Simulation summary

crystal  symmetry  system  functional  remark  result
the aqueous cleavage of the B-N bond of B(NH2)2-NHB(NH2)2 (a cluster model of boron nitride) by HF with H3O⁺  -  3 further explicit waters, etchant at 1 mol/L, its parts already together, associative path  LC-ωPBE-D3(BJ)/SMD//B3LYP-D4  this method missed its lab check; the change with temperature is unreliable; probably overstates the barrier, as another protonated group would leave first  log10(k$_{Eyring}$/s⁻¹) per bond at 80 °C with 1 mol/L pre-associated etchant 0.7
Sn solute at the fcc Ir Σ3 (111)[1-10] STGB (coherent twin)  -  replacing Ir, 1.3 solute atoms per nm²  LAK + Landauer transport  the same calculation in r2SCAN missed its lab check on pure metals' clean boundaries; may not be converged  segregation-induced change in GB specific resistance 0.105 fΩ m²; areal resistance 0.205 fΩ m²; mean electron reflectivity 27.6 %; area-normalized Landauer conductance 1.347 ×10¹⁵ S/m²
sinoite (disilicon dinitride oxide)  -  vanadium at the silicon position, ground-state configuration in each charge state  HSE06 hybrid DFT  not checked against measurements  relaxation volume in charge state +1 with the Fermi level at the valence band maximum 2.6 Å3; defect relaxation volume in charge state +1 at E$_{F}$ = E$_{CBM}$ 11.8 Å3; change in formation energy per unit tensile biaxial strain in the (001) plane for charge state +1 with the Fermi level at the valence band maximum -45 meV/%; linear coefficient of E$_{f}$(ε) for uniaxial stress in the [100] direction, ε > 0 in tension, charge state +1, ε$_{F}$ at the VBM -14 meV/%
amorphous indium-zinc oxide (5:1 In:Zn)  -  O atom (bonded to 2 In and 2 Zn; 2.27 Å from the defect) at an O vacancy holding two H (charge +2; as one H on metal and a hydroxyl; the missing O was bonded to 3 In; nearest metals In at 2.0 Å, In at 2.3 Å, In at 2.7 Å, Zn at 2.8 Å and In at 3.5 Å)  r2SCAN meta-GGA  such values missed their lab check; a learned potential made the glass  ¹⁷O C_Q -1.25 MHz; quadrupole asymmetry parameter η 0.67
the product complex of the gas-phase ligand exchange Ir(acac)3 + AlH3 → IrH(acac)2 + AlH2(acac)  -  singlet; acac: acetylacetonate  ωB97X-D3(BJ)  -  r(Ir–O) of the scissile bond 3.72 angstrom; Mayer bond order (MBO) of the Ir–O bond cleaved during the reaction 0.00; r(Al–H) of the scissile bond 4.01 angstrom; Mayer bond order (MBO) of the Al–H bond cleaved during the reaction 0.00; Ir-H bond distance (bond that forms during the reaction) 1.61 angstrom; Mayer bond order for the iridium–hydrogen bond established in the course of the reaction 0.90
amorphous gallium-zinc oxide (2:1 Ga:Zn)  -  O atom (neighbours Ga at 1.93 Å (which has 5 O), Zn at 1.97 Å (4 O), Ga at 1.98 Å (4 O), Zn at 2.08 Å (4 O); 2.44 Å from the defect) at interstitial H (charge -1; as H on metal; nearest metals Zn at 1.7 Å, Ga at 1.7 Å, Ga at 2.8 Å, Ga at 3.0 Å and Ga at 3.4 Å)  HSE06 on r²SCAN geometries  such values missed their lab check; a learned potential made the glass; usually not the lowest form at this charge  ¹⁷O C_Q 2.57 MHz; quadrupole asymmetry parameter η 0.57
tetragonal strontium titanate  I4/mcm  aluminum at the titanium position adjacent to niobium at the titanium position, charge 0, atom: O with 1 Al at 1.92 Å, 1 Nb at 1.96 Å and 4 Sr at 2.74 to 2.82 Å, 1.9 Å from the defect  HSE06 ΔSCF on r²SCAN geometries  such values missed their lab check  O 1s binding energy shift with respect to the corresponding site in the pristine bulk 0.29 eV; O 1s core-level shift with respect to the site-averaged pristine bulk value 0.30 eV
HfO$_{2}$:Sc (Pca2₁, 6.25% cation-site substitution, 1.56% of O sites vacant for charge balance)  -  (111) film, +2% biaxial strain, Hf$_{30}$Sc$_{2}$O$_{63}$ SQS cell, homogeneous polarization switching via Pbcm with O crossing the cation planes  r²SCAN+rVV10  not checked against measurements  switching barrier E$_{b}$ 176.7 meV per formula unit; energy of the switched state relative to the initial state, with the dopant sites unchanged -3.6 meV per formula unit; ½ΔP on switching, c-axis component 70.6 μC/cm²; OOP spontaneous polarization 40.1 μC/cm²
aqueous wet-etch step in which two HF together break the Ga-O bond of the Ga$_{2}$O$_{3}$ model Ga(OH)$_{2}$(H$_{2}$O)-OGa(OH)$_{2}$(H$_{2}$O)  -  microsolvated by 3 additional H2O, c(preassociated etchant) = 1 mol/L, entering ligand first adds to the metal center  ωB97M-V/SMD//B3LYP-D4  this method missed its lab check; includes the metal's uptake of water; the metal may hold too few waters; forms with a further bridge, which can be much lower, were left out  ΔE$_{elec}$ of the product complex vs. separated reactants -150.1 kJ/mol
a-InGaZnO$_{4}$ (6.9 OH/nm²)  -  band of the O-H stretch of hydrogen-bonded OH bonded to two Zn (one mode per cell) at the reacting site before the step O-AlCl2* + H2O → O-AlCl(OH)* + HCl (earlier: AlCl3 monomer binds at O-H and loses Cl as HCl), in-plane cell area of 1.2 nm²  r²SCAN+rVV10  one small patch, and a learned potential made the glass  average length of the bonds undergoing the stretching vibration 0.971 angstrom; Cartesian harmonic force constant k coupling the two atoms along their bond 45.7 eV/Å²; hydrogen-to-oxygen distance in the hydrogen bond 2.17 angstrom
H interstitial near the interface of SiO$_{2}$ and Si$_{0.5}$Ge$_{0.5}$(001) strained to Si  -  1.1 Å into the amorphous SiO2 from interface 2, bonded to 1 O at charge +1, bonded to 1 Si at charge -1, Fermi level at the VBM of Si0.5Ge0.5, against H2 molecules  HSE06 hybrid DFT  one site in one model; not checked against measurements  formation energy of the defect with charge q = +1 0.96 eV; formation energy of the defect with charge q = -1 1.47 eV
ScAl  Pm-3m  vacancy-mediated silicon diffusion, Al sublattice, paired with V_Al, rich limits at the elemental references or the onset of spontaneous vacancy formation, other compounds not considered  PBEsol on r²SCAN geometries  the same calculation in r2SCAN missed its lab check; the whole cell distorts, so it may depend on the cell's size; an upper bound; diffusion in real samples may be far faster  activation energy of diffusion with equilibrium vacancies, Sc-rich 2.95 eV; activation energy of diffusion with equilibrium vacancies, Al-rich 3.88 eV